Calculated properties

Ca4BiSeSI (I-4m2) | r2SCAN | average high-frequency dielectric constant 6.222 | direction-averaged n(0) 2.494
ZnSe (R3m, no. 160) | PBEsol (remark: doubtful) | average high-frequency dielectric constant 7.377 | direction-averaged n(0) 2.716 [experiment: ZnSe (phase not stated): refractive index = 2.39 (single crystal, at 10600 nm, cubic); ZnSe (zincblende, F-43m): electronic permittivity = 6.2 (300 K)]
Ba3B2Ti3O12 (P-62m) | r2SCAN | average high-frequency dielectric constant 4.589 | direction-averaged n(0) 2.142 | birefringence Δn (ne − no) 0.177
CdBeSSe (Pmc2_1, no. 26) | LDA | average high-frequency dielectric constant 6.473 | direction-averaged n(0) 2.544
VLiNaKSe4 (I-4, no. 82) | r²SCAN+D3(BJ) (remark: doubtful) | average high-frequency dielectric constant 5.476 | direction-averaged n(0) 2.340
TiCdBaSe4 (P4/nbm, no. 125), on the lattice of BaZnTiSe4 | PBEsol | average high-frequency dielectric constant 6.864 | direction-averaged n(0) 2.620 | birefringence Δn (ne − no) -0.070
Zn3SeTeS (Cc, no. 9) | r2SCAN | average high-frequency dielectric constant 6.638 | direction-averaged n(0) 2.576
ordered Cs2Si0.5Ge0.5S3 (Cm, no. 8) | PBEsol | average high-frequency dielectric constant 3.719 | direction-averaged n(0) 1.928
Cs4HFBr2 (P2/m) | PBEsol | average high-frequency dielectric constant 2.803 | direction-averaged n(0) 1.674
AlScCu2Cl8 (C2, no. 5) | PBEsol (remark: doubtful: it relaxed to a cell whose proportions differ from the given one's by over 8%) | average high-frequency dielectric constant 3.421 | direction-averaged n(0) 1.849
ordered Ga0.2Al0.8As0.4Sb0.6 (I-4m2, no. 119) | PBEsol (remark: doubtful) | average high-frequency dielectric constant 12.85 | direction-averaged n(0) 3.584
LuVO4 (Cmcm) | EV93 | average high-frequency dielectric constant 3.850 | direction-averaged n(0) 1.962
orthorhombic MgSiN2 (Pna21) | r2SCAN | average high-frequency dielectric constant 4.074 | direction-averaged n(0) 2.018
ordered Cs2Sr2As0.5P0.5Bi (I4mm, no. 107) | PBEsol (remark: doubtful) | average high-frequency dielectric constant 6.747 | direction-averaged n(0) 2.598
Ba2Sb2O2Te3 (C2/m, no. 12) | PBEsol (remark: doubtful) | average high-frequency dielectric constant 14.70 | direction-averaged n(0) 3.835
ordered Cs1.5Rb0.5AuP (Pm, no. 6), +1.5% biaxial strain in the (001) plane | r2SCAN (remark: doubtful) | average high-frequency dielectric constant 6.152 | direction-averaged n(0) 2.480
SnRaLiNaSe4 (I-4, no. 82) | r2SCAN | average high-frequency dielectric constant 4.970 | direction-averaged n(0) 2.229 | birefringence Δn (ne − no) -0.008
NaLi3Be2S4 (Cm) | PBEsol | average high-frequency dielectric constant 4.582 | direction-averaged n(0) 2.141
ordered Cd0.75Hg0.25F2 (Pm, no. 6) | PBEsol | average high-frequency dielectric constant 3.424 | direction-averaged n(0) 1.851
OsK2O2Br2Cl2 (Fmmm, no. 69) | PBEsol | average high-frequency dielectric constant 3.312 | direction-averaged n(0) 1.820
TlPbCsCl6 (P312, no. 149), +2% biaxial strain in the (11-20) plane | r2SCAN | average high-frequency dielectric constant 2.814 | direction-averaged n(0) 1.677
InFrO2 (I-42d, no. 122), +2% uniaxial strain along [100] | r²SCAN+D3(BJ)-ATM | average high-frequency dielectric constant 3.737 | direction-averaged n(0) 1.933
CaRb2Cl2Br2 (I4/mmm, no. 139) | LDA+U | average high-frequency dielectric constant 2.725 | direction-averaged n(0) 1.651 | birefringence Δn (ne − no) 0.018
ordered In2STe1.5Se0.5 (P1, no. 1) | r2SCAN | average high-frequency dielectric constant 7.111 | direction-averaged n(0) 2.667
WZnMgCaO6 (R3, no. 146) | r²SCAN+D3(BJ) | average high-frequency dielectric constant 4.285 | direction-averaged n(0) 2.070 | birefringence Δn (ne − no) 0.038
Cs2BrClF4 (P2/m, no. 10) | r2SCAN | average high-frequency dielectric constant 2.225 | direction-averaged n(0) 1.492
Bi2Se5 (Fdd2, no. 43) | r2SCAN (remark: doubtful) | average high-frequency dielectric constant 8.757 | direction-averaged n(0) 2.959
V2MgS6 (C2/m, no. 12), -1.5% biaxial strain in the (001) plane | r2SCAN (remark: doubtful) | average high-frequency dielectric constant 9.246 | direction-averaged n(0) 3.041
MgGa2SeS2Te (P1) | r2SCAN | average high-frequency dielectric constant 5.791 | direction-averaged n(0) 2.406
KBaP (F-43m) | r2SCAN | average high-frequency dielectric constant 5.424 | direction-averaged n(0) 2.329 | birefringence Δn (ne − no) 0.000
ordered YIn0.5Ga0.5N2 (Amm2, no. 38) | r2SCAN | average high-frequency dielectric constant 6.597 | direction-averaged n(0) 2.568
MoMgBa2O6 (Fm-3m, no. 225) | AM05 | average high-frequency dielectric constant 4.902 | direction-averaged n(0) 2.214 | birefringence Δn (ne − no) 0.000